Crystal, Symmetry, System, Functional, Remark, Lattice thermal conductivity at 200 K [W/(m K)], Lattice thermal conductivity at 400 K [W/(m K)], Lattice thermal conductivity at 600 K [W/(m K)]
wurtzite BeO, "P6₃mc, #186", "N_O center, neutral spin-1/2 defects at 1×10²⁰ cm⁻³, direction-averaged", HSE06 (partly with r2SCAN force constants) + T-matrix and Boltzmann transport, the same calculation in r2SCAN missed its lab check; leaves out scattering by the defect's spin or reorientation, 313, 173, 117
zinc-blende GeSi, F-43m, "Br on Ge's site, ordered model, charge +1, no free-carrier scattering, 1e20 defects/cm³", r2SCAN + T-matrix and Boltzmann transport, "this method missed its lab check on dopants that give free carriers; rough, as its electronic state depends on the k-points; the real, disordered material conducts heat much less well; rough, as an atom is too loosely held to be harmonic", 45.8, 27.8, 21.4
tetragonal rutile SnO₂, -, "Si_Sn center, neutral defects, 1 × 10²⁰ cm⁻³, directionally averaged", PBEsol (partly with r2SCAN force constants) + T-matrix and Boltzmann transport, the same calculation in r2SCAN missed its lab check, 47.9, 23.3, 15.3
zinc-blende GaAs, -, "Cu_Ga center, [defect] = 1×10²⁰ cm⁻³, q = -2, ignoring scattering from mobile carriers", r2SCAN + T-matrix and Boltzmann transport, this method missed its lab check on dopants that give free carriers; the defect's scattering is probably a little low; the change in the bonds probably reaches beyond the atoms calculated, 52.5, 26.1, 17.1
cubic InP, "F4̄3m, #216", "Fᵢ center, [defect] = 1×10²⁰ cm⁻³, q = -1, ignoring scattering from mobile carriers", r2SCAN + T-matrix and Boltzmann transport, this method missed its lab check on dopants that give free carriers; the defect's scattering is probably a little low, 49.6, 27.0, 17.8
beta-Si₃N₄, "P6₃/m, #176", "H_N center, site: N 2c (3-fold axis), charge state: +2, 1E20 defects/cc, w/o free-carrier scattering, directional avg.", r2SCAN + T-matrix and Boltzmann transport, "this method missed its lab check on dopants that give free carriers; the defect's scattering is probably a little low; this method makes the pure crystal's conductivity far too high; rough, as a distortion around the defect is nearly unstable", 147, 77.2, 53.9
B1 MgO, -, "Liᵢ center, [defect] = 1×10²⁰ cm⁻³, q = +1, ignoring scattering from mobile carriers", PBEsol (partly with r2SCAN force constants) + T-matrix and Boltzmann transport, the same calculation in r2SCAN missed its lab check on dopants that give free carriers; the defect's scattering is probably a little low, 62.0, 32.0, 21.2
cubic diamond (C), -, "Cl_C center, q = -1, S = 2/2, without phonon–carrier scattering, n_def = 1×10²⁰ cm⁻³", r2SCAN + T-matrix and Boltzmann transport, this method missed its lab check on dopants that give free carriers; leaves out scattering by the defect's spin or reorientation, 1160, 450, 372
zinc-blende AlP, "F4̄3m, #216", "Cuᵢ center, [defect] = 1×10²⁰ cm⁻³, q = +1, ignoring scattering from mobile carriers", r2SCAN + T-matrix and Boltzmann transport, this method missed its lab check on dopants that give free carriers; the defect's scattering is probably a little low, 67.2, 38.2, 27.1
4H-SiC, P63mc, "Mg on C's site, 4H polytype, quasi-cubic (k) C site, charge +4, Mg relaxed off the site, like an interstitial beside a vacancy, no free-carrier scattering, 1e20 defects/cm³, averaged over directions", PBEsol (partly with r2SCAN force constants) + T-matrix and Boltzmann transport, "the same calculation in r2SCAN missed its lab check on dopants that give free carriers; the defect's scattering is probably a little low; from a small supercell, whose images affect the defect strongly; rough, as an atom is too loosely held to be harmonic", 195, 105, 77.4
ZnInGaO4, R3m, "H on O's site, ordered model, (1 Ga + 3 Zn)-coordinated O site, charge +1, no free-carrier scattering, 1e20 defects/cm³, averaged over directions", PBEsol (partly with r2SCAN force constants) + T-matrix and Boltzmann transport, "the same calculation in r2SCAN missed its lab check on dopants that give free carriers; the defect's scattering is probably a little low; the real, disordered material conducts heat much less well", 31.5, 14.0, 9.07
zinc-blende AlAs, "F4̄3m, #216", "Hᵢ center, [defect] = 1×10²⁰ cm⁻³, q = +1, ignoring scattering from mobile carriers", r2SCAN + T-matrix and Boltzmann transport, "this method missed its lab check on dopants that give free carriers; the defect's scattering is probably a little low; rough, as an atom is too loosely held to be harmonic", 46.8, 28.7, 21.0